First-principles data

Eu$_{3}$Ge$_{5}$ (No. 189) was studied in r2SCAN+rVV10, where its incompressibility equals 51 GPa.
KNi2CoO6 (Cm) was studied in r2SCAN+rVV10, where its incompressibility equals 79 GPa.
Within r2SCAN meta-GGA, gallium niobate (No. 18) is found to have an incompressibility of 191 GPa.
Within DFT (PBE), BeZrF$_{6}$ (No. 225) is found to have an incompressibility of 99 GPa.
lithium fluorosulfonate (No. 1) was studied in r2SCAN meta-GGA, where its incompressibility equals 5 GPa.
RbScF$_{4}$ (No. 63) was studied in r2SCAN+rVV10, where its incompressibility equals 28 GPa.
Within r2SCAN+rVV10, chromium(VI) oxide (No. 40) is found to have an incompressibility of 23 GPa.
Yb$_{2}$B$_{3}$ (No. 63) (no spin) was studied in r2SCAN meta-GGA, where its incompressibility equals 76 GPa.
Within r2SCAN meta-GGA, SrRhCuP$_{2}$ (No. 129) is found to have an incompressibility of 76 GPa.
Within r2SCAN meta-GGA, EuNiAl$_{4}$Si$_{2}$ (No. 123) is found to have an incompressibility of 96 GPa.
Li$_{4}$ScCoSn$_{2}$ (No. 160) was studied in r2SCAN meta-GGA, where its incompressibility equals 46 GPa.
Within r2SCAN meta-GGA, protactinium tetrabromide (No. 141) is found to have an incompressibility of 31 GPa.